Computed values

| compound | symmetry | case | method | result |
|---|---|---|---|---|
| Si5C2Sn3 | Cm | +1% uniaxial strain along [010] | SevenNet-0 (machine-learned potential) | energy relative to the unstrained cell 0.529 meV/atom; uniaxial stress, positive in tension 0.835 GPa |
| Pb6SSe4Te | P3m1 | -1.2% biaxial strain in the (0001) plane | r²SCAN | energy relative to the unstrained cell 2.058 meV/atom; mean in-plane stress, positive in tension -0.910 GPa |
| Ti2Ga | Cmcm | +1.5% shear strain between [001] and [100] | r²SCAN | energy relative to the unstrained cell 1.118 meV/atom; shear stress 1.456 GPa |
| triclinic C14H10N4O4 | P-1, no. 2 | [100] axis strained by -2.4%, remaining dimensions unchanged | rVV10 | energy relative to the unstrained cell 0.338 meV/atom; uniaxial stress, positive in tension -0.478 GPa |
| Zr2Ti5C3N4 | R3m | +2.4% biaxial strain in the (0001) plane | PET-OMat-S (machine-learned potential) | energy relative to the unstrained cell 18.14 meV/atom; mean in-plane stress, positive in tension 11.02 GPa |
| orthorhombic Ba3ZrTi2O9 | Pmm2, no. 25 | biaxially strained by +3% in the (010) plane, cell otherwise fixed | PBEsol | energy relative to the unstrained cell 21.11 meV/atom; mean in-plane stress, positive in tension 8.063 GPa |
| rhombohedral Ga5Al2P3Sb4 | R3m, no. 160 | +2% (0001) biaxial strain | r²SCAN | energy relative to the unstrained cell 8.425 meV/atom; mean in-plane stress, positive in tension 2.678 GPa |
| trigonal In5AlP4As2 | P3m1, no. 156 | +3% (11-20) biaxial strain | SevenNet-0+D3(BJ) (machine-learned potential) | energy relative to the unstrained cell 14.17 meV/atom; mean in-plane stress, positive in tension 2.924 GPa |